First-principles data

At the PBE0-D3(BJ)//ωB97X-D3(BJ) level, the reactant complex of the gas-phase reaction Si(OCH3)3(CH2CH2CH3) + Si(OH)3(Si(OH)3) → Si(OCH3)2(Si(OH)3)(CH2CH2CH3) + Si(OH)3(OCH3) (singlet; second reactant: a molecular model of an oxygen vacancy, which is an Si-Si bond; surface modeled: silica) (remark: not checked against measurements) shows a H(298 K) − ΣH(free reactants, 298 K) of -53.5 kJ mol⁻¹.
At the ωB97M-V//ωB97X-D3(BJ) level, the post-reactive complex for Rh(CH2CHCH2)3 + Si2H6 → Rh(CH2CHCH2)2(SiH3) + SiH3CH2CHCH2 (silylation, gas phase) (spin multiplicity 1) (remark: not checked against measurements) shows a H(298 K) − ΣH(free reactants, 298 K) of -79.9 kJ mol⁻¹.
At the ωB97M-V//ωB97X-D3(BJ) level, the reactant complex of the gas-phase ligand exchange Pt(acac)2 + AlCl3 → Pt(acac)Cl + Al(acac)Cl2 (singlet; acac: acetylacetonate) (remark: not checked against measurements) shows a H(298 K) − ΣH(free reactants, 298 K) of -128.8 kJ mol⁻¹.
At the r2SCAN-D4//ωB97X-D3(BJ) level, the reactant complex of the gas-phase ligand exchange RhCl(CO)2 + AlH3 → RhH(CO)2 + AlH2Cl (singlet) (remark: not checked against measurements) shows a H(298 K) − ΣH(free reactants, 298 K) of -151.6 kJ mol⁻¹.
At the ωB97M-V//ωB97X-D3(BJ) level, the product complex of the gas-phase ligand exchange IrF6 + Al(CH3)3 → Ir(CH3)F5 + Al(CH3)2F (quartet) (remark: not checked against measurements; strong spin-orbit coupling is left out) shows a H(298 K) − ΣH(free reactants, 298 K) of -516.3 kJ mol⁻¹.
At the ωB97M-V//ωB97X-D3(BJ) level, the reactant complex of the gas-phase reaction Al(CH3CH(CH3)O)(CH3)2 + SiH3NHSiH3 → Al(CH3CH(CH3)O)(N(SiH3)2)(CH3) + CH4 (singlet; second reactant: a molecular model of an imide bridge; surface modeled: silicon nitride) (remark: not checked against measurements) shows a H(298 K) − ΣH(free reactants, 298 K) of -80.0 kJ mol⁻¹.
According to ωB97M-V//ωB97X-D3(BJ), the reactant-side complex (gas-phase ligand exchange, MoO2Cl2 + AlH3 → MoH(O)2Cl + AlH2Cl) (spin multiplicity 1) (remark: not checked against measurements) has a H(298 K) − ΣH(free reactants, 298 K) of -109.6 kJ mol⁻¹.
At the PW6B95-D3(BJ)//ωB97X-D3(BJ) level, the ScCl3···SiH2Cl2 precursor complex on the gas-phase silylation pathway to Sc(SiHCl2)Cl2 + HCl (spin multiplicity 1) (remark: not checked against measurements) shows a H(298 K) − ΣH(free reactants, 298 K) of -67.0 kJ mol⁻¹.
At the r2SCAN-D4//ωB97X-D3(BJ) level, the product complex of the gas-phase ligand exchange Al(N(CH3)2)3 + Al(CH3)3 → Al(N(CH3)2)2(CH3) + Al(N(CH3)2)(CH3)2 (singlet) (remark: not checked against measurements) shows a H(298 K) − ΣH(free reactants, 298 K) of -240.8 kJ mol⁻¹.
According to PW6B95-D3(BJ)//ωB97X-D3(BJ), an intermediate in the gas-phase exchange of ligands between WF6 and Al(CH3)2Cl to give WClF5 and Al(CH3)2F (2S+1 = 1, both reactant-side and product-side bonds present) (remark: not checked against measurements) has a H(298 K) − ΣH(free reactants, 298 K) of -26.8 kJ mol⁻¹.
According to ωB97M-V//ωB97X-D3(BJ), an intermediate in the gas-phase exchange of ligands between RhCl3 and Al(C2H5)3 to give Rh(C2H5)Cl2 and Al(C2H5)2Cl (2S+1 = 1, both reactant-side and product-side bonds present) (remark: not checked against measurements; a ground state's spin is unsure) has a H(298 K) − ΣH(free reactants, 298 K) of -307.4 kJ mol⁻¹.
According to PW6B95-D3(BJ)//ωB97X-D3(BJ), the pre-abstraction complex for InF3 + CH3 → InF2 + CH3F (gas phase) (2S+1 = 2) (remark: not checked against measurements) has a H(298 K) − ΣH(free reactants, 298 K) of -52.4 kJ mol⁻¹.
According to PW6B95-D3(BJ)//ωB97X-D3(BJ), the reactant complex of the gas-phase reaction HF + Si(OH)(OSiH3)3 → H2O + SiF(OSiH3)3 (singlet; second reactant: a molecular model of a lone silanol; surface modeled: silica) (remark: not checked against measurements) has a H(298 K) − ΣH(free reactants, 298 K) of -32.1 kJ mol⁻¹.
At the PW6B95-D3(BJ)//ωB97X-D3(BJ) level, the pre-abstraction complex for HfI4 + CH3 → HfI3 + CH3I (gas phase) (2S+1 = 2) (remark: not checked against measurements; strong spin-orbit coupling is left out) shows a H(298 K) − ΣH(free reactants, 298 K) of -21.0 kJ mol⁻¹.
According to ωB97M-V//ωB97X-D3(BJ), an intermediate of the gas-phase silylation Rh(acac)(cod) + Si2H6 → Rh(SiH3)(cod) + SiH3OC(CH3)(CHC(CH3)(O)) (singlet, whose only reacting bonds are the old Rh-O and the new Rh-Si; acac: acetylacetonate, cod: 1,5-cyclooctadiene) (remark: not checked against measurements) has a H(298 K) − ΣH(free reactants, 298 K) of -43.4 kJ mol⁻¹.
At the PBE0-D3(BJ)//ωB97X-D3(BJ) level, the product complex of the gas-phase silylation Ni(CH2CHCH2)Cp + SiH2Cl2 → Ni(SiHCl2)Cp + CH3CHCH2 (singlet) (remark: not checked against measurements) shows a H(298 K) − ΣH(free reactants, 298 K) of -98.8 kJ mol⁻¹.